Computed values

compound & space group & method & magnetization M [μB per atom] \\
\hline
K$_{2}$Si$_{2}$O$_{5}$ & C2/c & r2SCAN+rVV10 & 0.00 \\
Na2YInO4 & R-3m & r2SCAN+rVV10 & 0.00 \\
ThAu$_{2}$Si$_{2}$ & I4/mmm & r2SCAN & 0.00 \\
KNi2CoO6 & Cmcm & r2SCAN+U & 0.00 \\
Cs3Sn2Br9 & Pnma & r2SCAN+rVV10 & 0.00 \\
tetragonal zircon BiVO$_{4}$ & I4$_{1}$/amd & r2SCAN & 0.00 \\
ZrCo$_{2}$Si$_{2}$ & I4/mmm & r2SCAN & 0.00 \\
KH2PO4 & Fdd2 & r2SCAN+rVV10 & 0.00 \\
LaCdI$_{5}$ & C2/m & HSE06+D3 & 0.00 \\
Pb$_{2}$SiO$_{4}$ & C2 & r2SCAN & 0.00 \\
PaNi$_{4}$InH & F-43m & r2SCAN & 0.00 \\
AcIr & Pnma & r2SCAN & 0.00 \\
MgSb2O4 & P42/mbc & r2SCAN+rVV10 & 0.00 \\
CsWO2F3 & Imma & r2SCAN & 0.00 \\
GePoO$_{4}$ & P2/c & r2SCAN & 0.00 \\
ScHf$_{2}$P & Pnma & r2SCAN & 0.00 \\